porous OSG (SiCOH) network of composition Si27C18O45H54 with three Si atoms for every two methyl groups, reaction Si-CH3 + HBr → Si-Br + CH4 of one molecule with one Si-CH3 bond, at one 1.84 Å bond picked for a low product, with the attacked Si bonded to 3 O and 1 C, and the leaving C to 3 H and 1 Si at angles of 110°, 111° and 111° to the bond, with the molecule beside it, before it reacts; r2SCAN+rVV10 (remark: the glass is a bond-switching model); distance of the departing carbon atom from the attacked silicon atom: 1.85 angstrom; Si···Br separation of the attacked centre and the guest molecule's Br: 4.81 angstrom; distance between the Br of the molecule and the transferred H: 1.42 angstrom; C···H distance (leaving atom to transferred atom): 2.77 angstrom
hydroxylated monoclinic HfO2 (-111) with terminal OH, bridging OH and H2O densities of 2.3, 2.3 and 2.3 nm⁻² respectively, reaction O-H* + TiCl4 → O-TiCl3* + HCl (first ligand exchange), A_cell = 1.31 nm²; r2SCAN+rVV10 (remark: includes a rearrangement of the surface; other bonds change too); ΔZPE_ads (pre-reaction state): 0.04 eV
an O vacancy with added F near the interface of SiO2 on the polar faces of GaN, 1.2 Å into the amorphous SiO2 from interface 1, the Ga face, (0001), of GaN against SiO2; DFT-r2SCAN (remark: one site in one model; not checked against measurements); binding energy E_b referenced to an isolated F atom, positive for a bound state, with the defect charge unchanged at +1: 6.69 eV; binding energy E_b referenced to an isolated F atom, positive for a bound state, with the defect charge unchanged at 0: 5.71 eV; binding energy (BE) relative to gas-phase atomic F (E_F − E_VBM = 0 in GaN, positive means bound): 4.76 eV; fluorine binding energy referenced to the isolated atom (Fermi energy at the center of the GaN bandgap, positive if favorable): 5.94 eV; F removal energy referenced to the free atom at E_F = E_v + E_g of GaN (positive if bound): 5.73 eV
amorphous InGaZnO_x (In/Ga/Zn molar ratio 3/2/1), Ga atom (bonded to 4 O; to 5 O without the defect; 2.22 Å from the defect) at an O vacancy (charge +2; the missing O was bonded to 1 In and 2 Ga; nearest metals In at 1.9 Å, Ga at 2.2 Å, Ga at 2.7 Å, Ga at 3.4 Å and Ga at 3.5 Å); LAK on r2SCAN geometries (remark: such values missed their lab check; a learned potential made the glass; includes a lasting rearrangement of the glass); C_Q(⁷¹Ga): 19.2 MHz
adsorbate-free Ta (110) facet, Cl atom (in AlCl2; bonded to Al) of the adsorbed product of the step AlCl3 → AlCl2* + Cl*, surface coverage 0.81 nm⁻²; PBEsol ΔSCF on r2SCAN+rVV10 geometries (remark: its lab check passed, but had no case like this; the product may have lower forms; a charge-transfer final state, so the main line may lie higher); Cl 2p3/2 core-level binding energy (CLBE, Fermi-level reference, aligned to one measured peak): 198.77 eV
a P vacancy near the interface of HfO2 on In-terminated InP(001), 8.0 Å into the InP from interface 1, the upper cation-terminated (001) face of InP against HfO2, at a site bonded to 4 In, Fermi level at the VBM of InP, against black P; DFT-r2SCAN (remark: one site in one model; not converged with the cell's size; not checked against measurements); defect formation energy in charge state +3: 2.15 eV; defect formation energy in charge state +2: 2.28 eV; defect formation energy in charge state +1: 2.01 eV
ferroelectric Pca2_1 Hf0.5Zr0.5O2(001) film sandwiched between Mo(110) electrodes under short-circuit conditions, 8 cation planes thick, ordered alloy, bcc Mo strained to fit the film, abrupt single-domain model, polarization counted from cubic fluorite, with Sc in place of all the outermost cations and 1/2 O removed for each outermost cation at its top interface, polarized toward the top interface, at the interface that the polarization points toward; r2SCAN+rVV10 (remark: not checked against measurements; the film became distorted at an interface; the film reconstructed here); areal density of O(film)–Mo(electrode) contacts: 10.1 per nm²; minimum d(O–Mo) across the interface (film O, electrode Mo): 2.11 angstrom; mean contact distance d(O_film–Mo_electrode): 2.18 angstrom; areal density of Sc(film)–Mo(electrode) contacts: 27.8 per nm²; minimum d(Sc–Mo) across the interface (film Sc, electrode Mo): 2.79 angstrom; mean contact distance d(Sc_film–Mo_electrode): 3.33 angstrom
the aqueous cleavage of the Ge-O bond of Ge(OH)3-OGe(OH)3 (a cluster model of GeO2) by HF, 4 further explicit waters, etchant at 1 mol/L, associative path; ωB97M-V/C-PCM//B3LYP-D4 (remark: this method missed its lab check); Gibbs free energy barrier at 25 °C (largest rise from the reactants or any preceding minimum, including off-path minima): 51.0 kJ/mol; log10 of the Eyring rate constant per bond (s⁻¹) at 25 °C and 1 M etchant: 3.9
a shorted capacitor of wurtzite Zn0.67Mg0.33O (0001) between Rh(111) electrodes, 8 cation planes thick, ordered alloy with zigzag chains of the rarer cation, fcc Rh strained to fit the film, abrupt single-domain model; RPBE on r2SCAN+rVV10 geometries (remark: the same calculation in HSE06 missed its lab check; a band edge is near the Fermi level in r2SCAN+rVV10, so carriers may spill into the film); n-type Schottky barrier with polarisation pointing away from the interface: 0.11 eV; electron barrier height for polarization directed toward the interface: 0.67 eV; Schottky barrier for holes Φ_Bp (P away from the contact): 1.72 eV; Schottky barrier for holes Φ_Bp (P toward the contact): 1.16 eV
Si2N2O, primary knock-on silicon atom, sinoite structure, c < b < a, PKA with 3 N and 1 O nearest neighbours, 200 atoms at 0 K, launch direction about 3° from a bond, pointing toward that neighbour, 3° from the closest bond, 97° from c, closest pass 0.1 Å to the O atom 1.6 Å ahead, a single trajectory at a recoil energy of 32.6 eV; r2SCAN molecular dynamics; time of maximum E_pot: 62.4 fs; PKA displacement at the potential energy maximum: 0.07 angstrom; shortest N-N interatomic distance in the supercell during the trajectory: 2.50 angstrom; minimum N–O pair separation r_min attained in the simulation box: 1.32 angstrom; minimum N–Si pair separation r_min attained in the simulation box: 1.46 angstrom; shortest O-O interatomic distance in the supercell during the trajectory: 2.22 angstrom
Cu occupying a lattice site of Si with additional H near the interface between a film of SiO2 and its Si(001) substrate, 3.6 Å from interface 1 on the Si side; DFT-HSE06 (remark: one site in one model; one charge is only metastable; not checked against measurements); ε(-1/-2) − E_VBM, Si: 1.15 eV
gaseous PdCpH, name: (cyclopentadienyl)hydridopalladium; ωB97X-D3(BJ); minimum Pd–C distance between central atom and ligand: 2.097 angstrom; maximum Pd–C distance (central atom to ligand): 2.580 angstrom; r(Pd-H) (center to ligand): 1.532 angstrom; angle between the Pd–Cp centroid vector and the Pd–H bond: 126 degrees